DFT results

## amorphous InGaZnO₄, Ga atom (neighbours O at 1.80, 1.88 and 1.90 Å; H at 1.58 Å; nearest metal Zn at 3.23 Å; 1.58 Å from the defect) at an O vacancy holding one H (charge -1; as H on metal; the missing O was bonded to 2 Ga and 1 Zn; nearest metals Zn at 1.6 Å, Ga at 1.8 Å, Ga at 1.9 Å, Zn at 3.2 Å and In at 3.3 Å)
r2SCAN results
remark: not checked against measurements; a learned potential made the glass; it may ionize in a larger cell; metals trap two of the electrons, and in HSE06 such forms are almost never as stable as charge +1; without the cell's charged background, about 0.2 eV higher per unit of positive charge; with the core hole its sign may differ
initial-state Ga 1s binding-energy shift (relative to its element's mean in the defect-free film): 0.09 eV
initial-state Ga 1s binding-energy shift (relative to the same atom without the defect): -0.01 eV